Calculated properties

Formula; Case; Method; Remark; Estimated residual outward kinetic energy of SiBr₃ after escape, for a recoil energy of 2.72 eV [eV]; Estimated residual outward kinetic energy of SiBr₃ after escape, for a recoil energy of 3.268 eV [eV]; Estimated residual outward kinetic energy of SiBr₃ after escape, for a recoil energy of 3.591 eV [eV]
surface formed when 8.5 Br atoms per nm² are added to clean Si(100) with p(2×2) dimer buckling; recoil ejection of SiBr3 from the surface, center-of-mass impulse on SiBr₃ along the outward normal, with its Si atom 1.48 Å below the highest atom and 1 Si-Si bond to the substrate, cell area 1.18 nm², T = 0 K; r²SCAN molecular dynamics; not checked against measurements; 0.16; 0.36; 0.55